| Crystal | Symmetry | Method | E_form [eV per atom] |
|---|---|---|---|
| InTaO3 | C2/m | r2SCAN | -2.42 |
| monoclinic OsW7S16 | Cm | HSE06+D3 | -0.77 |
| orthorhombic CuRuO4 | Pnc2 | r2SCAN+rVV10 | -0.90 |
| orthorhombic TbGeBi | Cmcm | r2SCAN+rVV10 | -0.70 |
| brownmillerite Sr2ScGaO5 | - | r2SCAN+rVV10 | -3.13 |
| CoGa2S4 | I-4 | r2SCAN+rVV10 | -0.74 |
| orthorhombic HfZrC | Imma | r2SCAN | -0.75 |
| LaCuSbO | P4/nmm | r2SCAN | -1.84 |
| orthorhombic Rb2Cu2SnTe4 | Fmm2 | r2SCAN+rVV10 | -0.57 |
| Tl3F5 | Pnma | r2SCAN | -2.01 |
| hexagonal IrSb | P63/mmc | r2SCAN+rVV10 | -0.22 |
| Cu2PdTe6 | P-31m | r2SCAN+rVV10 | -0.13 |
| Pb8Ti15SiO48 | Cm | B3LYP | -2.46 |
| MnCo2Ga3 | P-3m1 | r2SCAN | -0.14 |
| tetragonal KMnAs | P4/nmm | r2SCAN | -0.70 |
| Ti8C3N2 | R-3m | r2SCAN | -1.18 |